H atom transfer from adsorbed CH3C to the Si-terminated CoSi2(111) surface, leaving CH2C* by harmonic transition-state theory on rev-vdW-DF2 (remark: this method missed its lab check on barriers) => base-10 logarithm of the forward reaction rate constant in s⁻¹ at 200 °C 4.2, base-10 logarithm of the forward reaction rate constant in s⁻¹ at 300 °C 5.7, base-10 logarithm of the forward reaction rate constant in s⁻¹ at 400 °C 6.7, log10 kb (s⁻¹ per site, unit coverages) at 300 °C 5.2
the reaction cyclo[C(C)CHCHC(CC)CHCH]* + O* → cyclo[C(C)CCHC(CC)CHCH]* + OH* on Ru(0001) by harmonic transition-state theory on RPBE//rev-vdW-DF2 (remark: the barrier may be too low, as DFT didn't follow the whole path) => common logarithm of the rate constant of the forward reaction in s⁻¹ per site, at 200 °C and unit coverages -7.1, common logarithm of the rate constant of the forward reaction in s⁻¹ per site, at 300 °C and unit coverages -3.5, common logarithm of the rate constant of the forward reaction in s⁻¹ per site, at 400 °C and unit coverages -0.9, log10 kb (s⁻¹ per site, unit coverages) at 300 °C 5.4
H-loss step Hf(NH)(a) → HfN(a) + H(a) on the Hf/N-terminated HfN(100) slab by harmonic transition-state theory on RPBE//rev-vdW-DF2 (remark: the program warned about an electronic state; the barrier may be too low, as DFT didn't follow the whole path) => base-10 logarithm of the forward reaction rate constant in s⁻¹ at 200 °C 3.4, base-10 logarithm of the forward reaction rate constant in s⁻¹ at 300 °C 4.9, base-10 logarithm of the forward reaction rate constant in s⁻¹ at 400 °C 6.0, log10 kb (s⁻¹ per site, unit coverages) at 300 °C 3.7
reaction Mo(N(CH3)2)2* → Mo(CH3NCH2)(N(CH3)2)* + H* on Si-terminated hexagonal MoSi2(10-11) by harmonic transition-state theory on rev-vdW-DF2 (remark: this method missed its lab check on barriers; the barrier may be too low, as DFT didn't follow the whole path) => base-10 logarithm of the forward reaction rate constant in s⁻¹ at 200 °C 5.0, base-10 logarithm of the forward reaction rate constant in s⁻¹ at 300 °C 6.4, base-10 logarithm of the forward reaction rate constant in s⁻¹ at 400 °C 7.5, log10 kb (s⁻¹ per site, unit coverages) at 300 °C 5.2
surface step CH3C(CH)N* + O* → CH3C(C)N* + OH* on the (321) face of molybdenum by harmonic transition-state theory on rev-vdW-DF2 (remark: this method missed its lab check on barriers) => common logarithm of the rate constant of the forward reaction in s⁻¹ per site, at 200 °C and unit coverages -0.2, common logarithm of the rate constant of the forward reaction in s⁻¹ per site, at 300 °C and unit coverages 2.0, common logarithm of the rate constant of the forward reaction in s⁻¹ per site, at 400 °C and unit coverages 3.6, log10 kb (s⁻¹ per site, unit coverages) at 300 °C 6.2
elementary step NH2N* + * → NH2* + N* on Cu(111) by harmonic transition-state theory on RPBE//rev-vdW-DF2 => base-10 logarithm of the forward reaction rate constant in s⁻¹ at 200 °C -1.5, base-10 logarithm of the forward reaction rate constant in s⁻¹ at 300 °C 0.9, base-10 logarithm of the forward reaction rate constant in s⁻¹ at 400 °C 2.7, log10 kb (s⁻¹ per site, unit coverages) at 300 °C 3.3
dissociation of adsorbed cyclo[CH(SiH3)CHCHCHCH] into adsorbed Cp and adsorbed SiH3 on Si-terminated C54-TiSi2(111) by harmonic transition-state theory on rev-vdW-DF2 (remark: this method missed its lab check on barriers) => base-10 logarithm of the forward reaction rate constant in s⁻¹ at 200 °C 8.0, base-10 logarithm of the forward reaction rate constant in s⁻¹ at 300 °C 8.7, base-10 logarithm of the forward reaction rate constant in s⁻¹ at 400 °C 9.2, log10 of the fraction of gas-phase collisions with the surface that lead to reaction at 300 °C -2.9
the reaction N(CH3)2* → CH3NCH2* + H* on Si-terminated HfSi(210) (axes b < c < a) by harmonic transition-state theory on r²SCAN+rVV10//rev-vdW-DF2 (remark: the same calculation in rev-vdW-DF2 missed its lab check on barriers) => base-10 logarithm of the forward reaction rate constant in s⁻¹ at 200 °C 3.5, base-10 logarithm of the forward reaction rate constant in s⁻¹ at 300 °C 5.0, base-10 logarithm of the forward reaction rate constant in s⁻¹ at 400 °C 6.0, log10 kb (s⁻¹ per site, unit coverages) at 300 °C 7.1
SiH3N(C(CH3)(NCH(CH3)2))(CH(CH3)2)* → iPr-amd* + SiH3* on Co(0001), iPr-amd: N,N'-diisopropylacetamidinate by harmonic transition-state theory on optB88-vdW//rev-vdW-DF2 (remark: the same calculation in rev-vdW-DF2 missed its lab check on barriers; the path may rise further; it probably has a faster way to split; only an estimate, as no saddle converged; further bonds break past the saddle) => base-10 logarithm of the forward reaction rate constant in s⁻¹ at 200 °C 7.9, base-10 logarithm of the forward reaction rate constant in s⁻¹ at 300 °C 8.4, base-10 logarithm of the forward reaction rate constant in s⁻¹ at 400 °C 8.8, log10 kb (s⁻¹ per site, unit coverages) at 300 °C -7.5, log10 of the fraction of gas-phase collisions with the surface that lead to reaction at 300 °C -3.2
breakdown of CCC already adsorbed on iridium (211) into C2* and adsorbed C by harmonic transition-state theory on rev-vdW-DF2 (remark: this method missed its lab check on barriers; the barrier may be too low, as DFT didn't follow the whole path) => base-10 logarithm of the forward reaction rate constant in s⁻¹ at 200 °C -0.5, base-10 logarithm of the forward reaction rate constant in s⁻¹ at 300 °C 1.8, base-10 logarithm of the forward reaction rate constant in s⁻¹ at 400 °C 3.5, log10 kb (s⁻¹ per site, unit coverages) at 300 °C -4.7
breakdown of CH2C already adsorbed on rhodium (211) into CH2* and adsorbed C by harmonic transition-state theory on rev-vdW-DF2 (remark: this method missed its lab check on barriers) => base-10 logarithm of the forward reaction rate constant in s⁻¹ at 200 °C 0.0, base-10 logarithm of the forward reaction rate constant in s⁻¹ at 300 °C 2.3, base-10 logarithm of the forward reaction rate constant in s⁻¹ at 400 °C 3.9, log10 kb (s⁻¹ per site, unit coverages) at 300 °C 1.8
elementary step BHBr2* + * → BHBr* + Br* on W(110) by harmonic transition-state theory on RPBE//rev-vdW-DF2 => base-10 logarithm of the forward reaction rate constant in s⁻¹ at 200 °C 11.8, base-10 logarithm of the forward reaction rate constant in s⁻¹ at 300 °C 11.9, base-10 logarithm of the forward reaction rate constant in s⁻¹ at 400 °C 12.1, log10 kb (s⁻¹ per site, unit coverages) at 300 °C 1.9, log10 of the fraction of gas-phase collisions with the surface that lead to reaction at 300 °C 0.0